Formula & Space group & System & experiment & Method & Remark & Result \\
\hline
Cu3MgNi2 & No. 12 & zinc atom occupying a copper lattice site, 1/18 substitution & - & r²SCAN & - & electronic DOS in a window of about ±0.4 eV centered on the Fermi energy 0.599 states/eV per atom \\
NiSi4Ti2Zr & No. 6 & tungsten atom occupying a zirconium lattice site, 1/4 substitution & - & TM & doubtful: the average over energy may be far from the value at the Fermi level itself, and can even change the other way & electronic DOS in a window of about ±0.4 eV centered on the Fermi energy 0.541 states/eV per atom \\
GaSc2Te & No. 63 & - & - & PET-OMat-S (machine-learned potential) & - & volume 23 A^3/atom \\
(001) Br3INa surface & No. 2 & 16.1 Å thick layer & - & N12-SX & - & IP 7.1 eV \\
Pd5Zn2Al & I4/mmm & (100) surface, 4.0 Å film & - & r²SCAN & - & surface energy 1.5 J/m² \\
TiRhCoZn & F-43m & (110) surface, 6.2 Å film & - & PBEsol & - & surface energy 2.3 J/m² \\
FeCo3Ni12 & Amm2 & - & - & SevenNet-0 (machine-learned potential) & - & v_t (polycrystal) 2.804 km/s; Debye temperature Θ_D from the average sound velocity 422.9 K \\
ordered SrRhGe0.5Si0.5 & No. 99 & - & - & r²SCAN & - & lattice parameter along the a axis 4.110 angstrom; c 8.907 angstrom \\
TeO2 & Fdd2 & (010) surface, 7.9 Å film & - & PBEsol+D3(BJ) & - & electron affinity (EA) 2.3 eV \\
InP & P42/mnm & (001) surface, 6.2 Å film & InP (F-43m): ionisation energy = 5.7 eV (photoemission threshold) & WC & - & IP 5.0 eV \\
AgCu2PS4 & No. 31 & platinum atom occupying a copper lattice site, 1/8 substitution & - & HISS & - & calculated energy gap between occupied and unoccupied states 1.761 eV; total spin moment m_s of the cell 1 μB; highest spin magnetic moment among all atomic sites 0.502 μB \\
(110) AgAu8 surface & No. 139 & 12.2 Å thick layer & - & MS0 & - & WF 5.1 eV \\
tantalum(IV) telluride & No. 160 & ultrathin sheet, 2-layer stack & - & rVV10 & - & cleaving energy 0.5 J/m² \\
ordered In0.25Al0.75N & No. 6 & neutral nitrogen vacancy (site 4 of 8), 32-atom host supercell, chemical potentials taken from the elemental phases & - & HSE06 & doubtful: it includes the strain energy of another functional's geometry & defect formation enthalpy ΔH_f 3.6 eV \\
Mo5Si3 & C2/c & C substituting for Si (next to 8 Mo and 2 Si), 1 in 12 & - & r²SCAN & - & substitutional energy 3.1 eV \\
ordered Zr0.5Ti1.5NbSb & No. 107 & - & - & PET-OMat-S (machine-learned potential) & - & Hill-averaged shear modulus G_H 49.16 GPa; aggregate Young's modulus Y (VRH) 129.8 GPa; highest Gamma-point phonon wavenumber of the calculated cell 233.5 cm-1; enthalpy of mixing ΔH_mix from the P4/mmm end members Ti2NbSb and Zr2NbSb 22.87 meV atom⁻¹; Poisson's ratio (Hill) 0.320; polycrystalline longitudinal sound velocity 5.073 km/s \\
YRhF6 & R-3 & - & - & DD-RSH-CAM & - & calculated largest gap near E_F 8.860 eV; calculated energy gap between occupied and unoccupied states 8.860 eV \\
MgZn2Se2Te & Cm & - & - & r²SCAN+D3(BJ) & - & calculated band gap E_g 1.8 eV \\
C2Nb3P2Ti & No. 156 & - & - & r²SCAN+SOC & doubtful: it includes the strain energy of another functional's geometry & formation energy -1.0 eV atom⁻¹ \\
(100) mixed-valence perovskite AuBr3Cs surface & - & 3.8 Å thick layer & - & HSE06@PBE & - & IP 6.5 eV \\
Ba2Ca2OP2 & No. 139 & - & - & optB88-vdW & - & volume 26 A^3/atom \\
NpSb2Y & No. 123 & - & - & PBEsol & - & lattice parameter along the a axis 4.326 angstrom; c 6.100 angstrom \\
C2GaV4 & No. 63 & cadmium atom occupying a gallium lattice site, 1/6 substitution & - & PBEsol & - & substitutional energy 1.8 eV \\
Pd6CuAs & C2/m & Au substituting for Cu, 1 in 4 & - & HSE06 & - & substitutional energy 1.1 eV \\